Y$_{2}$Ni$_{3}$Cu in P6$_{3}$/mmc, #194, (10$\bar{1}$0)-oriented surface, 13.2 Å thick film; N12 (remark: doubtful: it includes the strain energy of another functional's geometry); surface energy σ 1.49 J m-2